Formula  System  Functional  Effective number of nearest neighbors of Yb  d_mean(Yb), bond length [Å]  Effective number of nearest neighbors of Hf  d_mean(Hf), bond length [Å]  Effective number of nearest neighbors of O  d_mean(O), bond length [Å]
antipolar orthorhombic (Pbca) HfO2 with Yb on 12.5% of the cation sites and compensating vacancies on 3.12% of the O sites  stress-free, one quasi-random Hf28Yb4O62 cell  r2SCAN+rVV10  6.7  2.254  6.6  2.125  3.4  2.135